Calculated properties

rev-vdW-DF2 run on ordered Sn0.625Ge0.375O (space group P4mm, No. 99) finished: mean electron effective mass = 0.28 electron masses
r²SCAN run on CsNa2Au3Sb2 (space group R-3m, No. 166) finished: mean electron effective mass = 0.20 electron masses
r²SCAN run on La2FeAlO6 (space group C2/m, No. 12), +3% (001) biaxial strain, out-of-plane dimension fixed (remark: doubtful) finished: mean electron effective mass = 2.86 electron masses
GGA-PBEsol run on BaNiO2 (space group Cmcm, No. 63), (100) biaxial strain, ε = +0.8% (remark: doubtful) finished: mean electron effective mass = 1.36 electron masses
GLLB-SC run on PbMgS2 (space group P3m1), at 2 GPa finished: mean electron effective mass = 0.58 electron masses
r²SCAN run on 2H-LiTaS2 (space group P63/mmc, No. 194), uniaxial strain ∥ [1-100]: -1% (remark: doubtful) finished: mean electron effective mass = 0.49 electron masses
GLLB-SC run on NaLiZnTe2 (space group P3m1, No. 156), (0001) biaxial strain, ε = -1.5% finished: mean electron effective mass = 0.15 electron masses
WC run on Ca6HfS8 (space group Fm-3m, No. 225), under uniaxial strain of +3% in the [111] direction, other dimensions fixed finished: mean electron effective mass = 0.55 electron masses